Computed values

Compound  Space group  Case  Theory  Remark  Result
ordered Ga0.25Al0.75N  I-42m, tetragonal  (100) plane strained biaxially by -1.5%  PBE  -  volume per atom 10.8 Å³/atom
WMoC  I-4m2, tetragonal  -  PBE  -  ΔEf -0.08 eV per atom
LaMg2  Fd-3m, cubic  -  PET-OMAD-S (machine-learned potential)  without LO-TO splitting  maximum zone-center phonon frequency (no LO-TO splitting) 281 cm^-1
Ta6SnSb  Pm-3, cubic  -  PET-OMAD-S (machine-learned potential)  doubtful: the cell and its end members may not have kept one structure  mixing enthalpy with respect to Pm-3n Ta3Sb and Pm-3n Ta3Sn -5.653 meV per atom